Computed values

1. RbCo2ScCl8 (space group C2/m): r2SCAN+U+rVV10 shifted to the HSE06 gap static refractive index n(0) 1.75, electronic dielectric constant 3.05, 589 nm refractive index 1.78, long-wavelength refractive-index anisotropy 0.035, birefringence (λ = 589 nm) 0.039, reciprocal dispersive power 29
2. GdBiO2Br2 (space group P4mm): r2SCAN+rVV10 shifted to the HSE06 gap static refractive index n(0) 2.27, electronic dielectric constant 5.14, 589 nm refractive index 2.35, long-wavelength refractive-index anisotropy 0.124, birefringence (λ = 589 nm) 0.137, reciprocal dispersive power 21
3. MgNi2O3 (space group Immm): r2SCAN+U shifted to the HSE06 gap static refractive index n(0) 2.01, electronic dielectric constant 4.03, 589 nm refractive index 2.05, long-wavelength refractive-index anisotropy 0.041, birefringence (λ = 589 nm) 0.048, reciprocal dispersive power 31
4. Ga2ZrF6 (space group C2/m): r2SCAN+rVV10 shifted to the HSE06 gap static refractive index n(0) 1.85, electronic dielectric constant 3.42, 589 nm refractive index 1.96, long-wavelength refractive-index anisotropy 0.336, birefringence (λ = 589 nm) 0.494, reciprocal dispersive power 8.9
5. Ba6Ge2NF (space group P21/c): r2SCAN+rVV10 shifted to the HSE06 gap static refractive index n(0) 3.65, electronic dielectric constant 13.3, 589 nm refractive index 3.27, long-wavelength refractive-index anisotropy 0.079, birefringence (λ = 589 nm) 0.242, direct optical absorption onset E_onset at 1 μm⁻¹ 0.86 eV
6. C10H18Cu3N4O16P4 (space group P-1): r2SCAN+rVV10 shifted to the HSE06 gap static refractive index n(0) 1.71, electronic dielectric constant 2.92, 589 nm refractive index 1.73, long-wavelength refractive-index anisotropy 0.154, birefringence (λ = 589 nm) 0.173, reciprocal dispersive power 34
7. RbK2AgF4 (space group Cmcm): r2SCAN shifted to the HSE06 gap static refractive index n(0) 1.47, electronic dielectric constant 2.16, 589 nm refractive index 1.48, long-wavelength refractive-index anisotropy 0.008, birefringence (λ = 589 nm) 0.008, reciprocal dispersive power 65
8. ThI2Br2 (space group C2/m): r2SCAN+rVV10 shifted to the HSE06 gap static refractive index n(0) 2.08, electronic dielectric constant 4.32, 589 nm refractive index 2.16, long-wavelength refractive-index anisotropy 0.151, birefringence (λ = 589 nm) 0.189, reciprocal dispersive power 17
9. C12H8CuIN2 (space group P-1): r2SCAN+rVV10 shifted to the HSE06 gap static refractive index n(0) 2.00, electronic dielectric constant 4.01, 589 nm refractive index 2.18, long-wavelength refractive-index anisotropy 0.458, birefringence (λ = 589 nm) 0.513, direct optical absorption onset E_onset at 1 μm⁻¹ 2.31 eV
10. CmB3O6 (space group C2/c): r2SCAN shifted to the HSE06 gap static refractive index n(0) 1.73, electronic dielectric constant 3.01, 589 nm refractive index 1.75, long-wavelength refractive-index anisotropy 0.066, birefringence (λ = 589 nm) 0.069, reciprocal dispersive power 82
11. CsScSnCl6 (space group P312): r2SCAN+rVV10 shifted to the HSE06 gap static refractive index n(0) 1.77, electronic dielectric constant 3.14, 589 nm refractive index 1.82, long-wavelength refractive-index anisotropy 0.071, birefringence (λ = 589 nm) 0.091, reciprocal dispersive power 19
12. Rb3Bi2NpSe6 (space group C2/m): r2SCAN+rVV10 shifted to the HSE06 gap static refractive index n(0) 2.57, electronic dielectric constant 6.58, 589 nm refractive index 2.79, long-wavelength refractive-index anisotropy 0.194, birefringence (λ = 589 nm) 0.272, direct optical absorption onset E_onset at 1 μm⁻¹ 2.59 eV
13. CoP2O7 (space group P-1): r2SCAN+U shifted to the HSE06 gap static refractive index n(0) 2.17, electronic dielectric constant 4.72, 589 nm refractive index 2.49, long-wavelength refractive-index anisotropy 0.209, birefringence (λ = 589 nm) 0.348, direct optical absorption onset E_onset at 1 μm⁻¹ 2.38 eV
14. GaTeSe2 (space group P1): r2SCAN+rVV10 shifted to the HSE06 gap static refractive index n(0) 2.95, electronic dielectric constant 8.68, 589 nm refractive index 3.38, long-wavelength refractive-index anisotropy 0.568, birefringence (λ = 589 nm) 0.889, direct optical absorption onset E_onset at 1 μm⁻¹ 1.67 eV
15. Li3CmSe3 (space group R-3): r2SCAN shifted to the HSE06 gap static refractive index n(0) 2.21, electronic dielectric constant 4.90, 589 nm refractive index 2.31, long-wavelength refractive-index anisotropy 0.013, birefringence (λ = 589 nm) 0.015, reciprocal dispersive power 16
16. Ba2TiPoO6 (space group Fm-3m): r2SCAN shifted to the HSE06 gap + SOC static refractive index n(0) 2.38, electronic dielectric constant 5.68, 589 nm refractive index 2.54, reciprocal dispersive power 9.7, direct optical absorption onset E_onset at 1 μm⁻¹ 2.80 eV, calculated optical absorption onset relative to Eg 0.00 eV
17. C2HCsN8 (space group Pc): r2SCAN+rVV10 shifted to the HSE06 gap static refractive index n(0) 1.75, electronic dielectric constant 3.07, 589 nm refractive index 1.79, long-wavelength refractive-index anisotropy 0.200, birefringence (λ = 589 nm) 0.218, reciprocal dispersive power 33
18. CrThSe3 (space group Pnma): r2SCAN shifted to the HSE06 gap static refractive index n(0) 2.95, electronic dielectric constant 8.69, 589 nm refractive index 3.60, long-wavelength refractive-index anisotropy 0.173, birefringence (λ = 589 nm) 0.592, direct optical absorption onset E_onset at 1 μm⁻¹ 1.94 eV
19. ussingite (Na2AlSi3O8(OH)): r2SCAN shifted to the HSE06 gap static refractive index n(0) 1.51, electronic dielectric constant 2.28, 589 nm refractive index 1.52, long-wavelength refractive-index anisotropy 0.028, birefringence (λ = 589 nm) 0.029, reciprocal dispersive power 78 [lab value: refractive index 1.508 (ussingite, at 589 nm, single tabulated index), size of the birefringence 0.039 (ussingite, single crystal, at 589 nm)]
20. BaSnN2 (space group I-42d): r2SCAN shifted to the HSE06 gap static refractive index n(0) 2.43, electronic dielectric constant 5.89, 589 nm refractive index 2.59, long-wavelength refractive-index anisotropy 0.152, birefringence (λ = 589 nm) 0.130, direct optical absorption onset E_onset at 1 μm⁻¹ 2.56 eV
21. Ra2AlAmO5 (space group P21): r2SCAN shifted to the HSE06 gap static refractive index n(0) 2.03, electronic dielectric constant 4.14, 589 nm refractive index 2.26, long-wavelength refractive-index anisotropy 0.232, birefringence (λ = 589 nm) 0.492, direct optical absorption onset E_onset at 1 μm⁻¹ 2.60 eV
22. Na2UTiSe4 (space group P2/m): r2SCAN shifted to the HSE06 gap static refractive index n(0) 3.04, electronic dielectric constant 9.23, 589 nm refractive index 2.21, long-wavelength refractive-index anisotropy 1.062, birefringence (λ = 589 nm) 0.429, direct optical absorption onset E_onset at 1 μm⁻¹ 1.14 eV
23. Ca2NiTeO6 (space group P21/c): r2SCAN+U shifted to the HSE06 gap static refractive index n(0) 1.94, electronic dielectric constant 3.75, 589 nm refractive index 1.97, long-wavelength refractive-index anisotropy 0.013, birefringence (λ = 589 nm) 0.013, reciprocal dispersive power 35
24. C10H10Br2HgN6O2 (space group P-1): r2SCAN+rVV10 shifted to the HSE06 gap static refractive index n(0) 1.86, electronic dielectric constant 3.46, 589 nm refractive index 1.92, long-wavelength refractive-index anisotropy 0.390, birefringence (λ = 589 nm) 0.432, reciprocal dispersive power 20
25. Na2Ca3Br8 (space group C2/m): r2SCAN+rVV10 shifted to the HSE06 gap static refractive index n(0) 1.73, electronic dielectric constant 3.00, 589 nm refractive index 1.76, long-wavelength refractive-index anisotropy 0.011, birefringence (λ = 589 nm) 0.012, reciprocal dispersive power 34
26. BiTa7O19 (space group P-6c2): r2SCAN shifted to the HSE06 gap + SOC static refractive index n(0) 2.25, electronic dielectric constant 5.05, 589 nm refractive index 2.32, long-wavelength refractive-index anisotropy 0.047, birefringence (λ = 589 nm) 0.054, reciprocal dispersive power 22
27. SrSeO3 (strontium selenite) (space group Pnma): r2SCAN shifted to the HSE06 gap static refractive index n(0) 1.83, electronic dielectric constant 3.36, 589 nm refractive index 1.86, long-wavelength refractive-index anisotropy 0.071, birefringence (λ = 589 nm) 0.077, reciprocal dispersive power 39
28. Na3Sn2TaSe6 (space group C2/m): r2SCAN+rVV10 shifted to the HSE06 gap static refractive index n(0) 4.25, electronic dielectric constant 18.1, 589 nm refractive index 2.22, long-wavelength refractive-index anisotropy 2.130, birefringence (λ = 589 nm) 1.315, direct optical absorption onset E_onset at 1 μm⁻¹ 0.72 eV
29. ordered Mg0.25Cd0.75O (space group P-43m): r2SCAN shifted to the HSE06 gap static refractive index n(0) 2.05, electronic dielectric constant 4.19, 589 nm refractive index 2.30, direct optical absorption onset E_onset at 1 μm⁻¹ 1.84 eV, calculated optical absorption onset relative to Eg 0.01 eV, direct optical absorption onset E_onset at 10 μm⁻¹ 2.40 eV
30. C8H12MgN2O8 (space group P21/c): r2SCAN+rVV10 shifted to the HSE06 gap static refractive index n(0) 1.66, electronic dielectric constant 2.74, 589 nm refractive index 1.67, long-wavelength refractive-index anisotropy 0.190, birefringence (λ = 589 nm) 0.202, reciprocal dispersive power 51
31. Cs2HBO2 (space group Cmc21): r2SCAN shifted to the HSE06 gap static refractive index n(0) 1.68, electronic dielectric constant 2.82, 589 nm refractive index 1.70, long-wavelength refractive-index anisotropy 0.034, birefringence (λ = 589 nm) 0.035, reciprocal dispersive power 41
32. C10H12Co2N2O10 (space group P21/c): r2SCAN+rVV10 shifted to the HSE06 gap static refractive index n(0) 1.66, electronic dielectric constant 2.74, 589 nm refractive index 1.69, long-wavelength refractive-index anisotropy 0.069, birefringence (λ = 589 nm) 0.080, reciprocal dispersive power 25